## Co5Fe (P-6m2, hexagonal), (11-20)-oriented surface, 6.1 Å film
r²SCAN results
net magnetization: 2.0 μB/atom

## VSe2 (P-3m1, trigonal), free-standing 2D crystal, 4 layers
LDA results
remark: not the ground state
net magnetization: 0.0 μB/atom

## hexagonal FeSe (P6_3/mmc, hexagonal), (11-20)-oriented surface, 7.7 Å film
LDA results
net magnetization: 1.3 μB/atom

## CoMnF4, thin film exposing the (100) face, about 10 Å thick ({110} on the underlying tetragonal axes), with Br for the outermost F
HSE03 results
net magnetization: 1.3 μB/atom

## PdNi (R-3m), (11-20) surface, 6.6 Å film
LDA results
net magnetization: 0.5 μB/atom

## NiPtFeMn (P4mm, tetragonal), (110)-oriented surface, 9.5 Å film
r²SCAN results
net magnetization: 2.1 μB/atom

## ZnNi, thin film exposing the (110) face, about 8 Å thick, with Pt for the outermost Zn
BLYP results
net magnetization: 0.1 μB/atom

## CoFe (C2/m), (100) surface, 12.7 Å film
PBE results
net magnetization: 2.3 μB/atom